Q: What does MS2 give for orthorhombic Ti2NbAl3 (Cmmm) (remark: doubtful: it includes the strain energy of another functional's geometry)?
A: The formation energy is -0.41 eV/atom.

Q: What does MS-B86bl give for tetragonal Ru2CuAl (P4mm)?
A: The formation energy is -0.19 eV/atom.

Q: What does PBEsol give for trigonal Ga5AlN6 (P3m1) (remark: doubtful: two programs disagree under PBEsol)?
A: The formation energy is -0.72 eV/atom.

Task: estimate the PBEsol result for CaTiPt2Al (I-4m2).
Answer: formation energy -0.90 eV/atom

Q: What does PET-OMat-S (machine-learned potential) give for rhombohedral Hf2NiSn3 (R-3m)?
A: The formation energy is -0.05 eV/atom.

Q: What does r2SCAN+D3(BJ) give for orthorhombic SrCaMg4Si2Sn2 (Amm2) (remark: doubtful: it includes the strain energy of another functional's geometry)?
A: The formation energy is -0.40 eV/atom.

Task: estimate the TM result for W2P (I4/mcm).
Answer: formation energy -0.13 eV/atom

Q: What does HSE06 give for hexagonal ZrVAs2 (P6_3mc) (remark: not the ground state)?
A: The formation energy is -1.07 eV/atom.

Task: estimate the SevenNet-l3i5 (machine-learned potential) result for tetragonal ZrVBi (I4/mmm).
Answer: formation energy -0.08 eV/atom

Task: estimate the r2SCAN result for tetragonal Mg2Hf2Ti (I4/mmm).
Answer: formation energy 0.02 eV/atom

Task: estimate the r2SCAN+SOC result for monoclinic Rb2KTlI4 (P2/m).
Answer: formation energy -1.57 eV/atom

Q: What does PBEsol give for Sr2PdPtH8 (C2/m)?
A: The formation energy is -0.50 eV/atom.

Q: What does LDA give for Ge2SeTe (R3m)?
A: The formation energy is -0.10 eV/atom.

Task: estimate the PBEsol result for tetragonal NbPtSi2 (P4/nmm).
Answer: formation energy -0.59 eV/atom

Task: estimate the PET-MAD-S 1.6 (machine-learned potential) result for Na4ZnAs2 (R-3m).
Answer: formation energy -0.56 eV/atom

Task: estimate the SevenNet-l3i5+D3(BJ) (machine-learned potential) result for tetragonal SiCl4 (I-42m).
Answer: formation energy -1.35 eV/atom